| compound | symmetry | system | method | remark | result |
|---|---|---|---|---|---|
| tetragonal YSeF(101) surface | P4/nmm | 10.1 Å thick layer | HSE06 hybrid DFT | - | ⟨d_NN⟩ 2.437 Å; film thickness t from the outermost nuclear positions 12.30 Å; shortest interatomic distance 2.194 Å |
| monoclinic CuP4(010) surface | P21/c | 7.3 Å thick layer | r2SCAN meta-GGA | - | ⟨d_NN⟩ 2.235 Å; film thickness t from the outermost nuclear positions 6.464 Å; shortest interatomic distance 2.190 Å |
| tetragonal AlAgMg2S4(100) surface | I-42m | 14.2 Å thick layer | HSE06 hybrid DFT | - | ⟨d_NN⟩ 2.312 Å; film thickness t from the outermost nuclear positions 14.41 Å; shortest interatomic distance 2.175 Å |
| Sn2ZrHfS8 | - | slab cut parallel to the (100) plane, ~12 Å thick, outermost S replaced by Te | GGA-PBEsol | - | ⟨d_NN⟩ 2.481 Å; thickness excluding van der Waals radii 12.45 Å; first-neighbor distance from a substitutional site to the film's host atoms 2.693 Å |
| monoclinic HgNa2F4(010) surface | C2/m | 6.8 Å thick layer | r2SCAN meta-GGA | - | ⟨d_NN⟩ 2.141 Å; film thickness t from the outermost nuclear positions 5.354 Å; shortest interatomic distance 2.061 Å |
| CuCd2InSe4 | Cm | (010) surface, 8.4 Å film | r2SCAN meta-GGA | - | ⟨d_NN⟩ 2.491 Å; film thickness t from the outermost nuclear positions 6.938 Å; shortest interatomic distance 2.346 Å |
| tetragonal Zn3Cu2Ni(110) surface | P4/mmm | 5.6 Å thick layer | r2SCAN meta-GGA | - | ⟨d_NN⟩ 2.487 Å; film thickness t from the outermost nuclear positions 3.911 Å; shortest interatomic distance 2.396 Å |
| monoclinic AgLa2Si(010) surface | P21/m | 4.4 Å thick layer | r2SCAN meta-GGA | - | ⟨d_NN⟩ 2.930 Å; film thickness t from the outermost nuclear positions 3.579 Å; shortest interatomic distance 2.886 Å |
| tetragonal InAg4Sc5(110) surface | P4/mmm | 7.2 Å thick layer | r2SCAN meta-GGA | - | ⟨d_NN⟩ 2.892 Å; film thickness t from the outermost nuclear positions 5.311 Å; shortest interatomic distance 2.784 Å |
| hexagonal AuTi4C2As(11-20) surface | P-6m2 | 6.2 Å thick layer | r2SCAN meta-GGA | - | ⟨d_NN⟩ 2.171 Å; film thickness t from the outermost nuclear positions 5.550 Å; shortest interatomic distance 1.970 Å |
| Mg4Ag3Sn | R-3m | (11-20) surface, 11.8 Å film | r2SCAN meta-GGA | - | ⟨d_NN⟩ 2.849 Å; film thickness t from the outermost nuclear positions 10.04 Å; shortest interatomic distance 2.792 Å |
| NiCo2Si3 | - | slab cut parallel to the (11-20) plane, ≈8-Å-thick layer, film plane {110} in the underlying cubic frame, outermost Co exchanged for Mn | GGA-PBEsol | - | ⟨d_NN⟩ 2.326 Å; thickness excluding van der Waals radii 6.167 Å; first-neighbor distance from a substitutional site to the film's host atoms 2.268 Å |
| monoclinic ordered HfS1.4Se0.6 | Cm | two-dimensional crystal, layer number N = 1 | r2SCAN+D3(BJ) | - | ⟨d_NN⟩ 2.564 Å; thickness excluding van der Waals radii 3.269 Å; cell length a 3.677 Å; b lattice parameter 31.78 Å |
| HfPd2Si2 | I4/mmm | (100) surface, 5.8 Å film | r2SCAN meta-GGA | - | ⟨d_NN⟩ 2.460 Å; film thickness t from the outermost nuclear positions 4.241 Å; shortest interatomic distance 2.289 Å |
| rhombohedral Ni2Se3(0001) surface | R-3c | 7.8 Å thick layer | GGA-PBEsol | - | ⟨d_NN⟩ 2.370 Å; film thickness t from the outermost nuclear positions 5.033 Å; shortest interatomic distance 2.355 Å |
| tetragonal RhMo2Ta3(110) surface | P4/mmm | 9.1 Å thick layer | r2SCAN meta-GGA | - | ⟨d_NN⟩ 2.669 Å; film thickness t from the outermost nuclear positions 6.766 Å; shortest interatomic distance 2.603 Å |
| rhombohedral RhRaF6(11-20) surface | R-3m | 3.8 Å thick layer | r2SCAN meta-GGA | - | ⟨d_NN⟩ 2.025 Å; film thickness t from the outermost nuclear positions 2.614 Å; shortest interatomic distance 1.903 Å |
| tetragonal Al5In(110) surface | P4/mmm | 6.3 Å thick layer | r2SCAN meta-GGA | - | ⟨d_NN⟩ 2.846 Å; film thickness t from the outermost nuclear positions 5.086 Å; shortest interatomic distance 2.775 Å |
| ThNiPb | F-43m | (110) surface, 7.0 Å film | r2SCAN meta-GGA | - | ⟨d_NN⟩ 2.745 Å; film thickness t from the outermost nuclear positions 4.964 Å; shortest interatomic distance 2.637 Å |
| tetragonal AlFe2Cr(110) surface | P4/mmm | 3.9 Å thick layer | GGA-PBEsol | doubtful | ⟨d_NN⟩ 2.368 Å; film thickness t from the outermost nuclear positions 2.522 Å; shortest interatomic distance 2.310 Å |
| tetragonal AgPt(110) surface | P4/nmm | 3.9 Å thick layer | r2SCAN meta-GGA | - | ⟨d_NN⟩ 2.738 Å; film thickness t from the outermost nuclear positions 2.038 Å; shortest interatomic distance 2.641 Å |
| tetragonal Ga2Co3Fe(110) surface | P4/mmm | 4.0 Å thick layer | GGA-PBEsol | - | ⟨d_NN⟩ 2.383 Å; film thickness t from the outermost nuclear positions 2.564 Å; shortest interatomic distance 2.309 Å |
| orthorhombic SnCdSCl2 | Cmcm | two-dimensional crystal, layer number N = 1 | r2SCAN+rVV10 | - | ⟨d_NN⟩ 2.628 Å; thickness excluding van der Waals radii 4.855 Å; cell length a 3.813 Å; b lattice parameter 10.11 Å |
| Y4CuZn2Ga | R-3m | (11-20) surface, 7.4 Å film | r2SCAN meta-GGA | - | ⟨d_NN⟩ 2.994 Å; film thickness t from the outermost nuclear positions 5.134 Å; shortest interatomic distance 2.789 Å |